gas-phase reaction [Y(SMe)3]2 → 2 Y(SMe)3; ωB97M-V//PBE0-D3(BJ) (remark: not checked against measurements); dissociation enthalpy at 298 K: 306.2 kJ/mol; reaction Gibbs free energy at 298 K and 1 bar: 241 kJ/mol; reaction Gibbs free energy at 500 K and 1 bar: 199 kJ/mol; reaction Gibbs free energy at 700 K and 1 bar: 160 kJ/mol
gas-phase reaction [Nb(NMe2)5]2 → 2 Nb(NMe2)5; r2SCAN-D4//PBE0-D3(BJ) (remark: not checked against measurements; the dimer is a loose pair); dissociation enthalpy at 298 K: 26.2 kJ/mol
gas-phase reaction Hf2Br8 → 2 HfBr4; optB88-vdW//PBE0-D3(BJ) (remark: not checked against measurements); enthalpy of dissociation at 298 K: 17.0 kJ/mol
gas-phase reaction [BCl2(NH2)]2 → 2 BCl2(NH2); ωB97M(2)//PBE0-D3(BJ) (remark: not checked against measurements); dissociation enthalpy at 298 K: 68.4 kJ/mol
gas-phase reaction [InH2Cl]2 → 2 InH2Cl; r2SCAN-D4//PBE0-D3(BJ) (remark: not checked against measurements); dissociation enthalpy at 298 K: 135.3 kJ/mol
the gas-phase reaction [GaCl2(NH2)]2 → 2 GaCl2(NH2); PBE0-D3(BJ) (remark: not checked against measurements); dissociation enthalpy at 298 K: 229.5 kJ/mol; ΔS_rxn at 298 K and 1 bar: 218 J/(mol K)
the gas-phase reaction [NbF5]2 → 2 NbF5; CCSD(T)//PBE0-D3(BJ) (remark: not checked against measurements); dissociation enthalpy at 298 K: 104.3 kJ/mol
gas-phase reaction [Ga(OSiMe3)3]2 → 2 Ga(OSiMe3)3; ωB97M-V//PBE0-D3(BJ) (remark: not checked against measurements); dissociation enthalpy at 298 K: 245.9 kJ/mol; reaction Gibbs free energy at 298 K and 1 bar: 174 kJ/mol; reaction Gibbs free energy at 500 K and 1 bar: 123 kJ/mol; reaction Gibbs free energy at 700 K and 1 bar: 74 kJ/mol
the gas-phase reaction [ZnCl(NH2)]2 → 2 ZnCl(NH2); ωB97M(2)//PBE0-D3(BJ) (remark: not checked against measurements); dissociation enthalpy at 298 K: 166.3 kJ/mol
gas-phase reaction [Al(SiH3)3]2 → 2 Al(SiH3)3; ωB97M(2)//PBE0-D3(BJ) (remark: not checked against measurements); dissociation enthalpy at 298 K: 106.1 kJ/mol
gas-phase reaction [InH2(OiPr)]2 → 2 InH2(OiPr); ωB97M-V//PBE0-D3(BJ) (remark: not checked against measurements); dissociation enthalpy at 298 K: 217.1 kJ/mol; reaction Gibbs free energy at 298 K and 1 bar: 154 kJ/mol; reaction Gibbs free energy at 500 K and 1 bar: 109 kJ/mol; reaction Gibbs free energy at 700 K and 1 bar: 64 kJ/mol
the gas-phase reaction [WO2Cl2]2 → 2 WO2Cl2; PBE0-D3(BJ) (remark: not checked against measurements); dissociation enthalpy at 298 K: 66.0 kJ/mol; ΔS_rxn at 298 K and 1 bar: 195 J/(mol K)
gas-phase reaction [Re(CO)5]2 → 2 Re(CO)5; ωB97M(2)//PBE0-D3(BJ) (remark: not checked against measurements; the dimer is a loose pair); dissociation enthalpy at 298 K: 277.3 kJ/mol
gas-phase reaction [YPh3]2 → 2 YPh3; PBE0-D3(BJ) (remark: not checked against measurements); dissociation enthalpy at 298 K: 288.8 kJ/mol; ΔS_rxn at 298 K and 1 bar: 231 J/(mol K)
gas-phase reaction Ru2F10 → 2 RuF5; r2SCAN-D4//PBE0-D3(BJ) (remark: not checked against measurements; a ground state's spin is unsure); enthalpy of dissociation at 298 K: 196.0 kJ/mol
the gas-phase reaction [SnMe2]2 → 2 SnMe2; PBE0-D3(BJ); dissociation enthalpy at 298 K: 129.0 kJ/mol; ΔS_rxn at 298 K and 1 bar: 157 J/(mol K)